Computed values

Q: What does r2SCAN give for GaZn₂SrGe (space group Imm2)?
A: The imaginary part of the dielectric constant due to interband transitions at 0.5 eV is 43, the imaginary part of the dielectric constant due to interband transitions at 0.75 eV is 23, the imaginary part of the dielectric constant due to interband transitions at 1 eV is 13, the imaginary part of the dielectric constant due to interband transitions at 1.25 eV is 16, the imaginary part of the dielectric constant due to interband transitions at 1.5 eV is 17 and the imaginary part of the dielectric constant due to interband transitions at 2 eV is 20.

Task: estimate the r2SCAN result for PtPd₄Ti (space group C2/m).
Answer: formation energy -0.48 eV/atom

Task: estimate the r2SCAN result for GaAuNi (space group C2/m).
Answer: lightness (L*) 81, a* value 2, yellowness (b*) 9 and chroma in the CIE L*a*b* colour space 9

Task: estimate the r2SCAN result for Ir₃TiZr₂ (space group Immm).
Answer: optical absorption per unit volume of a small spherical particle in water between 400 and 700 nm 9.4 μm²/μm³ and optical absorption per unit volume of a small spherical particle in water between 700 and 1350 nm 4.1 μm²/μm³

Q: What does r2SCAN give for AgPtS₂O₈ (space group C2/m)?
A: The modulus of rigidity is 21.3 GPa, the Young's modulus of elasticity is 56.0 GPa, the ν is 0.31, the theoretical density is 5.21 g/cm³, the inverse volume compressibility is 39.6 GPa and the universal anisotropy is 2.8.

Q: What does r²SCAN+rVV10 give for AlCl₄ (space group P1̄)?
A: The Cl–Cl nearest-neighbor distance is 2.02 Å and the Al–Cl nearest-neighbor distance is 2.10 Å.

Q: What does r2SCAN give for Zn₄Pt₂Rh (space group I4/mmm)?
A: The Bader partial charge averaged over Rh sites is -0.52 e, the Bader partial charge averaged over Pt sites is -0.83 e and the Bader partial charge averaged over Zn sites is 0.55 e.

Q: What does r2SCAN give for Ni₃Zr₇ (space group P6₃mc)?
A: The number of 4d electrons per zirconium atom in filled states is 3.1, the centroid of the occupied Zr 4d PDOS (E_F = 0) is -1.72 eV, the number of 3d electrons per nickel atom in filled states is 8.8 and the centroid of the occupied Ni 3d PDOS (E_F = 0) is -2.65 eV.

Q: What does r2SCAN give for CuPt₁₂Co₃ (space group P4/mmm)?
A: The Co 3d projected DOS at the Fermi level (states/eV per Co atom) is 0.59, the Pt 5d projected DOS at the Fermi level (states/eV per Pt atom) is 0.83 and the Cu 3d projected DOS at the Fermi level (states/eV per Cu atom) is 0.32.

Task: estimate the r2SCAN result for CaNa₄Si₂Se₆ (space group C2).
Answer: a-axis hole mass m_h,a 1.1 mₑ, m_h* (∥ b) 5.1 mₑ and hole effective mass perpendicular to the ab plane 7.2 mₑ

Q: What does r2SCAN give for BiLaSrRaO₆ (space group P1̄)?
A: The number of 5d electrons per lanthanum atom in filled states is 1.3, the occupied La 5d band centre relative to the VBM is -1.94 eV, the number of 4f electrons per lanthanum atom in filled states is 0.3, the occupied La 4f band centre relative to the VBM is -0.96 eV, the number of 6s electrons per bismuth atom in filled states is 1.0 and the occupied Bi 6s band centre relative to the VBM is -7.87 eV.

Q: What does r²SCAN+rVV10 give for PS₃F (space group Pc)?
A: The volume per atom is 22.4 Å^3/atom.